Simulation summary

monoclinic Cu2WO5 (No. 12), (40-1) slab, terminated by O (out of 5 O), with CuW0.5 (out of Cu4W2), 1.5 O (out of 5 O), 3.5 O (out of 5 O), Cu3W1.5 (out of Cu4W2), 4 O (out of 5 O) and 5 O beneath; r2SCAN; empty surface states below conduction bottom 0.54 eV; tensile surface stress averaged over directions 0.9 N/m
rhombohedral Li8PtO6 (No. 148), (2-1-13) slab, Li-terminated, with Li, Li and O beneath; r2SCAN; empty surface states below conduction bottom 1.75 eV; tensile surface stress averaged over directions 1.4 N/m
orthorhombic Ca3SiO (No. 74), (121) slab, terminated by 2 Ca, with Ca beneath; r2SCAN (remark: The ionisation energy lies outside the usual range, so it may be wrong); empty surface states below conduction bottom 0.15 eV; tensile surface stress averaged over directions 0.8 N/m
La2NiO3F2 (Cccm), (110) surface, ending in half a plane of Ni over F; r2SCAN+U; empty surface states below conduction bottom 0.91 eV; tensile surface stress averaged over directions 1.1 N/m
InAlSb2 (I-42d), (110) surface, ending in Sb over InAl; r2SCAN+rVV10; empty surface states below conduction bottom 0.13 eV; tensile surface stress averaged over directions 0.5 N/m
tetragonal SrV4O9 (No. 85), (001) slab, Sr-terminated, with 4 O and 4 V beneath; r2SCAN+U; empty surface states below conduction bottom 0.36 eV; tensile surface stress averaged over directions 0.1 N/m
monoclinic Ba4WN4Cl2 (No. 11), (100) slab, terminated by a half-occupied layer of Ba, with N beneath; r2SCAN+rVV10; empty surface states below conduction bottom 0.51 eV; tensile surface stress averaged over directions 0.6 N/m
orthorhombic Sr2Ga2S5 (No. 61), (001) slab, Sr-terminated, with S beneath; r2SCAN; empty surface states below conduction bottom 0.18 eV; tensile surface stress averaged over directions 0.2 N/m
hexagonal Na3Ca3AlP4 (No. 186), (11-20) slab, terminated by Na (out of NaCaP), with CaP (out of NaCaP) and NaCaAlP2 beneath; r2SCAN; empty surface states below conduction bottom 0.23 eV; tensile surface stress averaged over directions 0.0 N/m
K2AgBi (Cmcm), (110) surface, ending in K over Bi; r2SCAN+rVV10; empty surface states below conduction bottom 0.10 eV; tensile surface stress averaged over directions 0.0 N/m
stannite-type Cu2FeGeSe4, (001) slab, terminated by a half-occupied layer of Cu, with 2 Se beneath; r2SCAN; empty surface states below conduction bottom 0.11 eV; tensile surface stress averaged over directions 0.0 N/m
columbite NiNb2O6, (100) slab, terminated by a half-occupied layer of Ni, with O beneath; r2SCAN+U; empty surface states below conduction bottom 0.57 eV; tensile surface stress averaged over directions -2.3 N/m
luzonite-type In0.25Ga0.75P, (210) slab, terminated by a half-occupied layer of Ga, with P beneath; r2SCAN; empty surface states below conduction bottom 0.31 eV; tensile surface stress averaged over directions 1.5 N/m
sillimanite-type LiZn(SO4)F, (001) slab, terminated by 2 O, with Zn beneath; r2SCAN; empty surface states below conduction bottom 0.27 eV; tensile surface stress averaged over directions 1.3 N/m
orthorhombic CaY2O4 (No. 62), (100) slab, terminated by a half-occupied layer of Ca, with O, O, Y, YO, O, O, YO, Y, O, O, 2 Ca and O beneath; r2SCAN; empty surface states below conduction bottom 0.79 eV; tensile surface stress averaged over directions -0.4 N/m
V2SiO4 (Fd-3m), (110) surface, ending in half a plane of V over O; r2SCAN+U; empty surface states below conduction bottom 1.68 eV; tensile surface stress averaged over directions -0.1 N/m